Calculated properties

monoclinic MgNi5AsP [C2/c, monoclinic] / vdW-DF3-opt1 / near-Fermi-level density of states (DOS, window half-width ≈ 0.4 eV) 0.595 states/eV per atom
Hg5Se2Te3 [Imm2] / PBEsol / formation energy from the elements -0.19 eV/atom
cubic CaCu3Ge4O12 [Im-3, cubic] / B3LYP / volume per atom 9.7 Å³/atom
monoclinic Zr4Ti4Cu3Ag intermetallic [Cm, monoclinic] / vdW-DF-C09 (remark: doubtful: it includes the strain energy of another functional's geometry) / energy of mixing ΔE_mix (reference states: ZrTiAg and ZrTiCu, both in space group I4mm) 14.87 meV/atom
tetragonal CeTiGe (cerium titanium germanide) [I4/mmm, tetragonal] / WC / near-Fermi-level density of states (DOS, window half-width ≈ 0.2 eV) 2.752 states/eV per atom / spin polarisation in the vicinity of the Fermi level 39.91 % / largest local magnetic moment (spin contribution) 0.579 μB
tetragonal Ti2Si (titanium silicide) [I4/mcm, tetragonal] / HSE12 / calculated band gap 0.00 eV
monoclinic YPb2SbO6 [C2/m, monoclinic] / SCAN+rVV10 / calculated largest gap near EF 2.578 eV / calculated energy separation between the highest filled and lowest empty states 2.578 eV
Ti3Si2 [P4/mbm] / HSE06 (remark: doubtful: it includes the strain energy of another functional's geometry) / formation energy from the elements -0.83 eV/atom
KScS2 [R-3m], (11-20) surface, 5.7 Å film / HSE06 / calculated band gap 2.62 eV
triclinic Ge3SSeTe [P1, triclinic], neutral Te-on-Se antisite (3-fold site), 36-atom cell, from the pure elements / PBEsol / defect formation energy 0.31 eV
orthorhombic SrYCuSe3 (strontium yttrium copper selenide) [Cmcm, orthorhombic], substitutional Mn impurity at the Cu site, 1 in 6 / DD-RSH-CAM (remark: doubtful: the moment doesn't fit the electron count, so bands are partly filled on this k-mesh) / calculated largest gap near EF 1.935 eV / calculated energy separation between the highest filled and lowest empty states 0.000 eV / net spin magnetic moment per cell 4.999 μB / largest local magnetic moment (spin contribution) 4.537 μB
tetragonal HfNi4 intermetallic [I4/m, tetragonal] / r²SCAN / B0 196 GPa